1. anatase-type TiO2 with Ti-site co-doping by 1 In and 1 Ta per 16 formula units, configuration: lowest-energy found, stress: none, space group: Pm: r²SCAN+rVV10 (remark: not checked against measurements) mean bond length of Ti 1.949 Å, effective coordination number of Ti 5.9, mean bond length of In 2.089 Å, effective coordination number of In 5.8, mean bond length of Ta 1.962 Å, effective coordination number of Ta 5.8